Computed values

## 3C-carborundum, magnesium-on-silicon substitution (Mg_Si), charge -2, no free-carrier scattering, 1e20 defects/cm³
r2SCAN + T-matrix and Boltzmann transport results
remark: this method missed its lab check on dopants that give free carriers; the defect's scattering is probably a little low
defect contribution to the mean phonon scattering rate at 2 THz: 0.062 ns⁻¹
defect contribution to the mean phonon scattering rate at 3 THz: 0.30 ns⁻¹
defect contribution to the mean phonon scattering rate at 4 THz: 1.1 ns⁻¹
defect contribution to the mean phonon scattering rate at 6 THz: 12 ns⁻¹
defect contribution to the mean phonon scattering rate at 8 THz: 94 ns⁻¹
defect contribution to the mean phonon scattering rate at 12 THz: 54 ns⁻¹

## a-InGaZnO4 at a low density of 4.75 g/cm³, Zn atom (bonded to 3 O and 1 H; to 4 O without the defect; 1.94 Å from the defect) at an O vacancy holding one H (charge +1; as H on metal; the missing O was bonded to 1 Ga and 2 Zn; nearest metals Ga at 1.8 Å, Zn at 2.1 Å, Zn at 2.8 Å, In at 3.1 Å and Ga at 3.7 Å)
LAK on r2SCAN geometries results
remark: such values missed their lab check; a learned potential made the glass
⁶⁷Zn C_Q: 33.2 MHz

## wurtzite ZnO doped with Mg (50% of all cation sites), with the dopants filling adjacent c-planes in sequence, stress-free, Zn24Mg24O48 cell
r2SCAN+rVV10 results
remark: not checked against measurements
ε11^S (static, ⊥ c): 6.90
low-frequency dielectric constant for E ∥ c, clamped cell: 7.59

## the aqueous cleavage of the Si-Sb bond of SiH2(OH)-SbH2 (a cluster model of antimony-doped silicon) by F⁻, 3 further explicit waters, etchant at 1 mol/L, associative path
r2SCAN-D4/SMD//B3LYP-D4 results
remark: this method missed its lab check
Gibbs free energy of the reactant complex relative to the separated reactants at 25 °C: 15.1 kJ/mol
ΔG_TS1 relative to the sum of the isolated reactants (Si–F bond making, T = 25 °C): 41.8 kJ/mol
free energy of intermediate 1 (adduct) at 25 °C with respect to the separated reactants: 15.1 kJ/mol
ΔG of TS2 vs. separated reactants (Si–Sb cleavage, 25 °C): 27.8 kJ/mol
G(INT2) − G(separated reactants) at 25 °C (bond broken, new group on the center): 4.6 kJ/mol
Gibbs free energy of TS3 (H transfer) relative to the separated reactants at 25 °C: 10.1 kJ/mol

## alpha-quartz silicon(IV) oxide (P3221), phosphorus-vacancy pair (P_Si–V_O), charge +1
r2SCAN meta-GGA results
atoms-in-molecules (AIM) charge of one silicon atom 1.8 Å from the defect's center: 3.04 e
avg. Bader charge (2 O sites, 1.9 Å from defect center): -1.56 e
atoms-in-molecules (AIM) charge of one oxygen atom 2.0 Å from the defect's center: -1.58 e
atoms-in-molecules (AIM) charge of one oxygen atom 2.6 Å from the defect's center: -1.61 e
atoms-in-molecules (AIM) charge of one oxygen atom 2.7 Å from the defect's center: -1.60 e
atoms-in-molecules (AIM) charge of one oxygen atom 2.9 Å from the defect's center: -1.61 e

## germanium-doped monoclinic Hf0.5Zr0.5O2, S.G. P21/c, 6.25% cation-site doping, 3.12% of O sites vacant and uncompensated, stress-free, one quasi-random Hf15Zr15Ge2O62 cell
r2SCAN+rVV10 results
remark: not checked against measurements
pseudocubic short-axis length: 5.116 angstrom
intermediate-length cell edge in the pseudocubic setting: 5.186 angstrom
pseudocubic long-axis length: 5.303 angstrom

## bare Mo(110), reaction Ru(EtCp)(dmpd) → Ru(EtCp)* + dmpd* (Ru(EtCp)(dmpd) = (2,4-dimethylpentadienyl)(ethylcyclopentadienyl)ruthenium), 1.12 nm² cell
RPBE//r2SCAN+rVV10 results
remark: r2SCAN+rVV10 missed its lab check on barriers; a higher saddle may lie on the way; crowded by its periodic images; the adsorbed molecule has a nearly broken bond
energy barrier with respect to the adsorbed state: 0.43 eV

## gas-phase electron-impact dissociative ionization e + RhF2Cl → RhF2⁺ + Cl + 2e
r2SCAN-D4//ωB97X-D3(BJ) results
remark: not checked against measurements
thermochemical onset at 0 K: 13.06 eV

## Si0.5Ge0.5(100) 2×1 with a single H bonded to each dimer atom, etch step (*Ge)(*GeH)(*Si)SiH + H2O(g) + H2O(g) → (*Ge)(*GeH)(*Si)Si(OH) + H2(g) + H2O(g) (H2O replacing H, with a second H2O as the proton's relay), at a site where one Si atom starts bonded to H at 1.49, Si at 2.36, Ge at 2.40, Ge at 2.45 Å, 1.22 nm² cell
r2SCAN+rVV10 results
remark: not checked against measurements; one random arrangement of the alloy
initial-state coadsorption energy E_coads for both molecules (negative values indicate binding): -0.67 eV
E_rxn, isolated reactants to isolated products: -0.62 eV
reaction energy from the separated reactants to the adsorbed products, before desorption: -1.10 eV
energy required to desorb both product molecules into the gas phase: 0.48 eV

## isolated ZnO(110) slab of 7 cation planes built from the B1 (Fm-3m) phase, bare
HSE06 on r2SCAN+rVV10 geometries results
remark: not checked against measurements
energy of the crystal that it was cut from relative to the bulk wurtzite (P63mc) phase: 265.5 meV per cation

## amorphous multicomponent oxide with In, Ga and Zn cations in a mole ratio of 1:1:2, Ga atom (bonded to 4 O; 3.45 Å from the defect) at an O vacancy holding two H (charge +2; as one H on metal and a hydroxyl; the missing O was bonded to 2 In and 2 Zn; nearest metals Zn at 1.8 Å, In at 2.1 Å, In at 2.4 Å, Zn at 3.0 Å and Ga at 3.4 Å)
r2SCAN meta-GGA results
remark: such values missed their lab check; a learned potential made the glass
C_Q (e²qQ/h) of ⁷¹Ga: 15.6 MHz
quadrupolar asymmetry parameter ηQ: 0.60

## near-interface N dangling bond with mixed back bonds (two Al, one Ga) for Si3N4 on polar-oriented Al0.25Ga0.75N, 0.8 Å into the Al0.25Ga0.75N from interface 2, the N face, (000-1), of Al0.25Ga0.75N against Si3N4, total charge 0, reaction: N• + H2 → N-H + H
LC-ωPBE results
remark: one path at one site in one model; the released atom ends up bonded, not free; the start is hardly a minimum; not checked against measurements
EIS relative to neutral DB + H2(g): 0.40 eV

## gaseous SbF2, name: antimony difluoride
r2SCAN-D4//ωB97X-D3(BJ) results
remark: not checked against measurements
VIE: 8.78 eV
adiabatic IP: 8.70 eV
vertical EA: 1.11 eV
adiabatic electron affinity (EA_a): 1.27 eV
anion vertical detachment energy: 1.37 eV

## non-crystalline TiO2 with 4.1 surface OH groups per square nanometer, reaction [C5H5N]H* + Ru(EtCp)2 → [C5H5N]Ru(EtCp)* + EtCpH (Ru(EtCp)2 = bis(ethylcyclopentadienyl)ruthenium) at a full inhibitor layer of pyridine (bound by pyridine + H* → C5H6N*; 1.4 per nm²), 1.46 nm² cell
r2SCAN+rVV10 results
remark: one patch of a glass that a learned potential made; the reference layer relaxed to a lower form
H–C distance of the forming or breaking bond in the activated complex: 1.33 angstrom
Ru–N distance of the forming or breaking bond in the activated complex: 2.22 angstrom
N–H distance of the forming or breaking bond in the activated complex: 1.35 angstrom
shortest of the 5 reacting Ru–C distances at the transition state: 2.18 angstrom
reacting Ru-C distance at the transition state, longest of 5: 3.17 angstrom

## AlMe2(OiPr) adsorbed on fluorinated monoclinic ZrO2(-111), with 18.0 F per nm², coverage 0.75 per nm², intact
rev-vdW-DF2//r2SCAN+rVV10 results
remark: not checked against measurements; counts from the monomer, though the vapour can be largely dimers; the surface is metastable, as it has a lower form; a bond of the surface opens
E_slab+ads − E_slab − E_ads,free: -1.78 eV

## loss of a C atom from CNH2* to the Al/Ni-terminated NiAl(110) surface, leaving NH2* + C*
r2SCAN+rVV10//rev-vdW-DF2 results
remark: not checked against measurements
ΔE_rxn (species adsorbed separately): -0.37 eV

## indium gallium oxide (amorphous, 1 In per 1 Ga), O atom (bonded to 3 Ga at 1.84 to 2.07 Å), defect-free, quenched sample 1
LAK on r2SCAN geometries results
remark: such values missed their lab check; a learned potential made the glass
¹⁷O quadrupolar coupling constant C_Q: 4.37 MHz

## initially bare Si(100), with buckled dimers (p(2×2)), after adsorbing 0.8 HCl per nm², 1.18 nm² cell
rev-vdW-DF2//r2SCAN+rVV10 results
remark: r2SCAN+rVV10 missed its lab check on level shifts
change in vacuum level on surface modification, aligned to the potential in the slab interior: 0.09 eV

## surface reaction CHCCHC_ads → CCHCC_ads + H_ads on single-crystal Ru(10-15)
r2SCAN+rVV10//rev-vdW-DF2 results
remark: not checked against measurements
ΔE_rxn (species adsorbed separately): -0.13 eV

## gas-phase dissociative ionization e⁻ + GeH2Et → GeHEt⁺ + H + 2 e⁻
PBE0-D3(BJ)//ωB97X-D3(BJ) results
remark: not checked against measurements
thermochemical onset at 0 K: 10.45 eV

## bare NiSi(010), in the setting Pnma, whose b is the shortest axis, Si atom (in Cl3Si; bonded to 3 Cl, and to Si of the surface) of reacted SiCl4 (split into Cl3Si (on Ni and Si) and Cl (on Si)), coverage 0.89 per nm²
r2SCAN ΔSCF on r2SCAN+rVV10 geometries results
remark: not checked against measurements; the thin slab distorts; the surface is metastable, as it has a lower form; other products may be lower
ΔBE(Si 2p3/2) vs. Si bonded to 4 Cl in gas-phase SiCl4, after adding the work function Φ of the adsorbate-free surface: -3.50 eV
silicon 2p3/2 chemical shift (initial-state part, relative to silicon bonded to 4 Cl in SiCl4 vapour, after adding the work function of the surface without adsorbates): -0.91 eV
screening contribution to the Si 2p3/2 binding energy shift with respect to Si bound to 4 Cl in gaseous SiCl4, with the work function of the adsorbate-free surface added: -2.59 eV

## NbCl5/β-Si3N4(0001) adsorption system with site densities of 6.0 per nm² for NH2 and 6.0 per nm² for NH, coverage 0.67 per nm², intact
r2SCAN+rVV10 results
surface deformation energy: 0.48 eV
adsorbate contribution to the deformation energy: 0.63 eV
interaction energy (E_int) of the distorted fragments, adsorbate and surface: -2.56 eV
dispersion component of the adsorption energy from the nonlocal correlation functional: -0.49 eV
ZPE change on adsorption: 0.02 eV
ω_max of the adsorbate (harmonic): 391 1/cm

## indium gallium oxide (amorphous, 1 In per 5 Ga), O atom (bonded to 3 Ga; 3.12 Å from the defect) at an O vacancy (charge 0; the missing O was bonded to 3 Ga; nearest metals Ga at 1.5 Å, Ga at 1.6 Å, Ga at 2.2 Å, Ga at 3.5 Å and Ga at 3.9 Å)
r2SCAN meta-GGA results
remark: such values missed their lab check; a learned potential made the glass
¹⁷O quadrupolar coupling constant C_Q: 4.49 MHz
quadrupolar asymmetry parameter ηQ: 0.23

## Ti-alloyed polar Pca2₁ ZrO2 with Ti on 9.38% of cation sites, stress-free, one quasi-random Zr29Ti3O64 cell, lowest unconstrained path found for polarization reversal in 32 formula units
r2SCAN+rVV10 results
V/N_cation at the transition state: 33.76 Å³
calculated E_gap (at the transition state): 3.73 eV